Calculated properties

PBEsol gives CsHg₂Sb₂Tl (P3̄m1) a formation energy of -0.18 eV/atom.
r2SCAN predicts that InSnW₆ (Pm3̄) has a formation energy of 0.39 eV/atom.
PET-OMat-S (machine-learned potential) gives BCu₂InSe₄ (Aem2) a formation energy of -0.22 eV/atom.
HSE06+D3(BJ) gives C₇H₅Br₂NO₂ (P1̄) a formation energy of -0.17 eV/atom.
GAM predicts that CoCu₄Sr (P6̄m2) has a formation energy of 0.27 eV/atom.
BEEF-vdW gives FeMn₄Pt₃ (Pmmm) (remark: doubtful: it includes the strain energy of another functional's geometry) a formation energy of -0.18 eV/atom.
HSE06 gives CrSi (Pm3̄m) (remark: doubtful: it includes the strain energy of another functional's geometry) a formation energy of 0.23 eV/atom. In the lab, CrSi (P213) shows a formation enthalpy of -13.1 kcal/mol (298 K).
AM05 predicts that C₆Cs₂N₆Pt (P3̄1m) (remark: doubtful: it includes the strain energy of another functional's geometry) has a formation energy of 0.06 eV/atom.
r2SCAN gives CuMoSe4 (P1) (P1 order with 67% unlike pairs) a formation energy of -0.20 eV/atom.
PET-OMat-S (machine-learned potential) gives Cu₉GeIn₂ (I4/mmm) (I4/mmm ordering, 67% unlike pairs) a formation energy of 0.04 eV/atom.
HSE06 gives Ag₅Mn₂Sb (I4mm) (remark: doubtful: it includes the strain energy of another functional's geometry) a formation energy of 0.00 eV/atom.
BEEF-vdW predicts that HfO₄Zr (Cmmm) has a formation energy of -3.51 eV/atom.